First-principles data

formula; symmetry; system; method; lowest optical phonon at the zone centre (negative if imaginary) [cm⁻¹]
tetragonal AlMoV4; P4/mmm, no. 123; under an applied pressure of 6 GPa; DFT (PBEsol); 106.3
rhombohedral CdIn4O8Zn; R3m, no. 160; -0.8% isotropic strain within the (0001) plane; DFT (r2SCAN); 83.05
trigonal Mg2Na2O7Si2; P-31m, no. 162; -; MACE-MPA-0 (machine-learned potential); -58.57
rhombohedral Be2S2Se3Zn3; R3m, no. 160; -; PET-OMAD-S (machine-learned potential); 42.16